Calculated properties

Calculations on the (100) surface of NiTaO4 (I41md) (9.8 Å film) with HISS (remark: doubtful: it includes the strain energy of another functional's geometry) yield a γ_surf of 0.93 J/m2.